Task: estimate the transition-state theory on r2SCAN+rVV10 result for H2 adsorbed on AlN(0001), with NH2 on three in four of the top Al atoms and NH3 on the rest, carrying the product of Ru(PhEt)(Et-chd) → Ru(PhEt)* + Et-chd (supercell area of 1.00 nm²) (remark: not checked against measurements; includes a rearrangement of the surface; the polar slab has an unscreened field; the precursor's own reaction is doubtful).
Answer: log10 of the prefactor of molecular desorption in s⁻¹ (250 °C) 12.2, log10 of the rate constant of molecular desorption in s⁻¹ (150 °C) 12.6, log10 of the rate constant of molecular desorption in s⁻¹ (250 °C) 12.5, log10 of the rate constant of molecular desorption in s⁻¹ (350 °C) 12.5 and log10 of the rate constant of molecular desorption in s⁻¹ (450 °C) 12.4

Task: estimate the transition-state theory on r2SCAN+rVV10 result for HfCl4 adsorbed on a full inhibitor layer of methanesulfonic acid (bound by MeSO3H → CH3SO3* + ½ H2; 5.7 per nm²), less one molecule per cell, on bare Ru(0001) (1.57 nm² cell) (remark: not checked against measurements; a better pose may have been missed; the inhibitors move aside, over an unknown barrier; with estimated vibrations).
Answer: log10 of the prefactor of molecular desorption in s⁻¹ (250 °C) 17.6

Q: What does transition-state theory on r2SCAN+rVV10 give for H2 adsorbed on β-Si3N4(0001) with 6.0 OH and 6.0 NH per nm², carrying the product of O-H* + RuCpEt(CO)2 → O-Ru(C5H5)(CO)2* + C2H6 (supercell area of 1.50 nm²) (remark: not checked against measurements; the slab has a lower form)?
A: The log10 of the prefactor of molecular desorption in s⁻¹ (250 °C) is 12.8, the log10 of the rate constant of molecular desorption in s⁻¹ (250 °C) is 13.0, the log10 of the rate constant of molecular desorption in s⁻¹ (350 °C) is 12.9 and the log10 of the rate constant of molecular desorption in s⁻¹ (450 °C) is 12.9.

Task: estimate the transition-state theory on r2SCAN+rVV10 result for tricarbonyl(cycloheptatriene)molybdenum adsorbed on a full inhibitor layer of pyridine (bound by pyridine → C5H4N* + ½ H2; 4.7 per nm²), less one molecule per cell, on bare W(110) (1.48 nm² cell) (remark: not checked against measurements; with estimated vibrations).
Answer: log10 of the prefactor of molecular desorption in s⁻¹ (250 °C) 17.9